First-principles data

r²SCAN+SOC predicts that Sn3Cu2AgS8 (R-3m) has a mean atomic volume of 21.5 Å³ per atom.

DFT (LDA) gives Cd₂SnSiAs₄ (I4̄2m) (remark: doubtful: it includes the strain energy of another functional's geometry) an E_f of -0.04 eV atom⁻¹.

r²SCAN+SOC gives Nb₆AgHg₃ (Amm2) an E_f of 0.05 eV atom⁻¹.

DFT-PBEsol gives Ti₃NbCN₂ (Imm2) a mean atomic volume of 11.2 Å³ per atom.